First-principles data

Crystal	System	Theory	Remark	Equilibrium charge state for E_F at E_V of β-Ga₂O₃ [e]
oxygen vacancy near the a-SiO₂/β-Ga₂O₃(2̄01) interface	1.0 Å into β-Ga₂O₃ from interface 1	DFT-HSE06	one site in one model; shallow levels aren't counted	2